Compound, System, Method, Remark, Result
"undercoordinated Si site (three C neighbors, one dangling bond) to which H has been added near the boundary between SiO2 and the polar planes of 4H-SiC (model 3)", "0.7 Å into the 4H-SiC from interface 1, the Si face, (0001), of 4H-SiC against SiO2", HISS, one site in one model; a lower structure may be missing; the same calculation in HSE06 missed its lab check, "energy released on binding a free H atom, with the defect in charge state 0 both before and after 3.94 eV; Eb(H) (free-atom reference, EF = EV of 4H-SiC, positive if bound) 2.11 eV; BE w.r.t. free H atom (positive = bound, midgap EF in 4H-SiC) 3.94 eV; energy cost of removing the bound H as a free atom with EF at the conduction band edge of 4H-SiC 3.58 eV"
near-interface C_O with added H in a-SiO2/a-InGaZnO4 (model 2), 1.7 Å into the amorphous SiO2 from interface 1, HSE06, one site in one model; the passivant doesn't stay bonded at the defect; includes a wider rearrangement of the stack; an unsure charge correction; not checked against measurements, "dissociation energy for release of a free H atom, EF = E_VBM of a-InGaZnO4 5.88 eV"
an O vacancy with added H near the interface of amorphous Al2O3 on amorphous InGa3Zn2O8, 4.9 Å into the amorphous InGa3Zn2O8 from interface 1, r2SCAN, one site in one model; not checked against measurements, "energy released on binding a free H atom, with the defect in charge state +1 both before and after 2.81 eV"
N_O with added H near the a-HfO2/a-InGaZn4O7 interface, 6.7 Å into the amorphous InGaZn4O7 from interface 1, r2SCAN, one site in one model; includes a wider rearrangement of the stack; the passivant doesn't stay bonded at the defect; its depth differs with its charge; not checked against measurements, "energy released on binding a free H atom, with the defect in charge state +3 both before and after 4.12 eV; energy released on binding a free H atom, with the defect in charge state +2 both before and after 3.79 eV; dissociation energy for release of a free H atom, EF = E_VBM of a-InGaZn4O7 4.43 eV"
N dangling bond (backed by two Si) with added H near the interface of SiO2 on Si3N4, 6.0 Å into the amorphous Si3N4 from interface 2, HISS, one site in one model; a lower structure may be missing; not checked against measurements, "energy released on binding a free H atom, with the defect in charge state 0 both before and after 5.02 eV; dissociation energy for release of a free H atom, EF = E_VBM of a-Si3N4 4.51 eV; Eb(H) at EF = midgap of a-Si3N4 (vs. free H atom, Eb > 0 means bound) 4.28 eV; energy required to remove the H atom to a free atom, with the Fermi level at the CBM of amorphous Si3N4 1.65 eV"
W_In with added H near the a-Al2O3/a-In3GaZn2O8 interface, 6.5 Å into the amorphous In3GaZn2O8 from interface 1, r2SCAN, one site in one model; not checked against measurements, "dissociation energy for release of a free H atom, EF = E_VBM of a-In3GaZn2O8 3.69 eV; Eb(H) at EF = midgap of a-In3GaZn2O8 (vs. free H atom, Eb > 0 means bound) 3.10 eV; energy required to remove the H atom to a free atom, with the Fermi level at the CBM of amorphous In3GaZn2O8 2.51 eV"
Si_Zn with added H near the a-Al2O3/a-InGaZn4O7 interface, 2.6 Å into the amorphous InGaZn4O7 from interface 1, HISS, one site in one model; not checked against measurements, "energy released on binding a free H atom, with the defect in charge state +2 both before and after 1.91 eV; energy required to remove the H atom to a free atom, with the Fermi level at the CBM of amorphous InGaZn4O7 2.89 eV"
V_O + H near the interface of a-Al2O3 on a-InGaZnO4, 6.4 Å into the amorphous InGaZnO4 from interface 1, HSE06, one site in one model; the defect moves or rebonds away from this site; a lower structure may be missing; the passivant doesn't stay bonded at the defect; includes a wider rearrangement of the stack; not checked against measurements, "dissociation energy for release of a free H atom, EF = E_VBM of a-InGaZnO4 5.51 eV; Eb(H) at EF = midgap of a-InGaZnO4 (vs. free H atom, Eb > 0 means bound) 4.20 eV; energy required to remove the H atom to a free atom, with the Fermi level at the CBM of amorphous InGaZnO4 2.89 eV"
V_O + H near the interface of a-HfO2 on a-SiO2, 1.2 Å into the amorphous HfO2 from interface 1, r2SCAN, one site in one model; not checked against measurements, "energy released on binding a free H atom, with the defect in charge state +1 both before and after 3.70 eV; energy released on binding a free H atom, with the defect in charge state 0 both before and after 2.85 eV"
Fe_In-H complex near the amorphous Al2O3/bixbyite In2O3(001) interface, 3.7 Å into the bixbyite In2O3 from interface 1, HISS, one site in one model; not checked against measurements, "energy released on binding a free H atom, with the defect in charge state +1 both before and after 5.13 eV; energy released on binding a free H atom, with the defect in charge state 0 both before and after 2.78 eV; binding energy relative to an isolated H atom (positive when bound) with the Fermi level at the valence band maximum of bixbyite In2O3 5.13 eV; energy released on binding a free H atom with the Fermi level in the middle of the band gap of bixbyite In2O3 3.94 eV; binding energy relative to an isolated H atom with the Fermi level at the conduction band minimum of bixbyite In2O3 (positive = bound) 2.78 eV"
Si dangling bond (backed by three Si) with added H near the interface of nitrided SiO2 on Si(001), 1.4 Å into the Si from interface 1, r2SCAN, one site in one model; a lower structure may be missing; the same calculation in HSE06 missed its lab check, "energy released on binding a free H atom, with the defect in charge state 0 both before and after 3.48 eV; hydrogen binding energy referenced to the free atom for a Fermi level at the silicon valence band edge (positive when bound) 3.48 eV; binding energy referenced to a single H atom in vacuum (Fermi level midway between the Si VBM and CBM, positive for exothermic binding) 3.48 eV; H detachment energy to a free atom (electron chemical potential at the Si conduction band bottom, positive if bound) 3.28 eV"
Ti_In with added H near the a-HfO2/a-In2O3 interface, 3.0 Å into the amorphous In2O3 from interface 1, HISS, one site in one model; not checked against measurements, "energy released on binding a free H atom, with the defect in charge state +2 both before and after 5.00 eV; dissociation energy for release of a free H atom, EF = E_VBM of a-In2O3 5.94 eV; Eb(H) at EF = midgap of a-In2O3 (vs. free H atom, Eb > 0 means bound) 4.46 eV; energy required to remove the H atom to a free atom, with the Fermi level at the CBM of amorphous In2O3 3.33 eV"
As on Ga's site with added H near the interface of Al2O3 on As-terminated In0.5Ga0.5As(001), "8.3 Å into the In0.5Ga0.5As from interface 1, the upper As-terminated (001) face of In0.5Ga0.5As against Al2O3", HISS, one site in one model; not checked against measurements, "energy released on binding a free H atom, with the defect in charge state 0 both before and after 1.81 eV"
Se vacancy with added H near the interface of amorphous HfO2 on monolayer WSe2, 1.6 Å into the monolayer WSe2 from interface 1, r2SCAN+rVV10, one site in one model; the passivant doesn't stay bonded at the defect; its depth differs with its charge; not checked against measurements, binding energy (positive if bound) relative to a free H atom (Fermi level at the VBM of monolayer WSe2) 2.97 eV
V_O + H near the interface of a-HfO2 on a-InGa3Zn2O8, 1.0 Å into the amorphous HfO2 from interface 1, HISS, one site in one model; includes a wider rearrangement of the stack; a lower structure may be missing; the passivant doesn't stay bonded at the defect; not checked against measurements, "dissociation energy for release of a free H atom, EF = E_VBM of a-InGa3Zn2O8 5.96 eV; Eb(H) at EF = midgap of a-InGa3Zn2O8 (vs. free H atom, Eb > 0 means bound) 4.05 eV; energy required to remove the H atom to a free atom, with the Fermi level at the CBM of amorphous InGa3Zn2O8 2.15 eV"
Si dangling bond (backed by two Si and one O) with added H near the interface of La-doped HfO2/SiO2 on Si(001), "0.5 Å into the Si from interface 1, the upper (001) face of Si against SiO2", r2SCAN, one site in one model; a lower structure may be missing; the same calculation in HSE06 missed its lab check, "energy released on binding a free H atom, with the defect in charge state 0 both before and after 3.66 eV; hydrogen binding energy referenced to the free atom for a Fermi level at the silicon valence band edge (positive when bound) 3.66 eV; binding energy referenced to a single H atom in vacuum (Fermi level midway between the Si VBM and CBM, positive for exothermic binding) 3.66 eV; H detachment energy to a free atom (electron chemical potential at the Si conduction band bottom, positive if bound) 3.66 eV"